First-principles data

Within r²SCAN+U, SnVO₅P [#2] is found to have a P rms displacement from equilibrium along a, ⟨u_a²⟩^(1/2), at 298 K of 0.071 Å, a root mean square displacement (RMSD) of P along the crystallographic b axis at 298 K of 0.067 Å, an rms vibrational amplitude of phosphorus in the c direction at 298 K of 0.066 Å, an O rms displacement from equilibrium along a, ⟨u_a²⟩^(1/2), at 298 K of 0.092 Å, a root mean square displacement (RMSD) of O along the crystallographic b axis at 298 K of 0.092 Å and an rms vibrational amplitude of oxygen in the c direction at 298 K of 0.089 Å.